Calculated properties

compound & symmetry & case & theory & remark & result \\
\hline
ordered K$_{0.5}$Na$_{0.5}$TaO$_3$ & P4/mmm, tetragonal & - & DFT (PBEsol) & doubtful & lowest optical phonon frequency at Γ (imaginary shown as negative) -32.21 cm-1 \\
ordered TiSi$_{0.5}$Ge$_{0.5}$ & C2/m, monoclinic & - & r2SCAN meta-GGA & - & computed band-gap energy 0.00 eV \\
SnGeO4 & Cmmm & +1.5% uniaxial strain along [001] & HSEsol & - & computed E$_g$^dir 2.628 eV \\
NaCsGeCl6 & F-43m & - & DFT (PBEsol) & - & cell length a 10.18 Å; density ρ 2.778 g cm⁻³; mean NN distance 2.503 Å; minimum distance from Cs to its nearest neighbors 3.607 Å; longest Cs–neighbour distance in the first coordination sphere 3.607 Å \\